DFT results

Task: estimate the PBEsol result for the (100) facet of tetragonal WGeSi (P4/nmm) (slab thickness = 6.5 Å).
Answer: density of states within about 0.2 eV of the Fermi level 0.724 states/eV per atom

When CrB (Cmcm) is measured, the work function is 3.03 eV (298 K).
Q: What does PBEsol give for the (001) facet of orthorhombic chromium monoboride (slab thickness = 5.8 Å)?
A: The work function is 4.86 eV.

Task: estimate the PBE+D3(BJ) result for an atomically thin sheet of monoclinic Bi3SbTe6 (Cm) (2-layer stack).
Answer: calculated band gap 0.51 eV

Q: What does PBEsol give for the (001) surface of WIrO4 (P21/c) (10.4 Å film)?
A: The work function is 5.21 eV.

Task: estimate the LDA result for the (11-20) facet of rhombohedral Cu4Ag3Pt (R3m) (slab thickness = 5.4 Å) (remark: doubtful: it includes the strain energy of another functional's geometry).
Answer: surface energy 1.94 J/m2

Q: What does PBE give for Si5C2Ge3 (I-4m2)?
A: The volume is 16.6 Å³/atom.

Q: What does PBEsol give for the (100) facet of tetragonal Al3P2As (I-4m2) (slab thickness = 7.9 Å)?
A: The electron affinity is 4.38 eV.

Task: estimate the PBEsol result for a neutral Ti-on-P antisite in RbTiPBr2 (P-6m2) (35-atom cell).
Answer: density of states within about 0.4 eV of the Fermi level 0.433 states/eV per atom

Q: What does r²SCAN+rVV10 give for the (110) facet of chalcopyrite magnesium silicon arsenide (slab thickness = 10.5 Å)?
A: The electron affinity is 4.27 eV.

Q: What does rev-vdW-DF2 give for an atomically thin sheet of 3R-molybdenum(IV) selenide (R3m) (1-layer-thick film)?
A: The ionization potential is 5.54 eV.

Task: estimate the HSE06 result for the (0001) facet of β-tin(IV) nitride (slab thickness = 6.9 Å).
Answer: electron affinity 4.94 eV

Experimentally, GaAs (F-43m) has a = 5.653 Å (zincblende, 300 K).
Q: What does PBEsol give for GaAs (gallium(III) arsenide)?
A: The lattice constant a is 5.690 Å, the mean distance to the nearest neighbour is 2.464 Å and the mean distance from As to its 4 nearest neighbours is 2.464 Å.

Q: What does r2SCAN give for L10 CuNi (P4/mmm)?
A: The mean Fermi velocity is 3.221 10⁵ m/s.

As measured, SnS2 (P-3m1) has an electron affinity of 4.2 eV.
Task: estimate the r²SCAN+D3(BJ) result for an atomically thin sheet of 4H-tin(IV) sulfide (2-layer stack).
Answer: electron affinity 5.27 eV

Q: What does PBE give for the (001) facet of orthorhombic Sn2ZnO5 (Cmcm) (slab thickness = 15.6 Å)?
A: The calculated band gap is 0.71 eV.

Task: estimate the PBE result for the (001) facet of orthorhombic Mo2W (Fmmm) (slab thickness = 6.7 Å).
Answer: mean distance to the nearest neighbour 2.682 Å, distance between the film's outermost nuclei 4.328 Å and shortest distance between two atoms 2.682 Å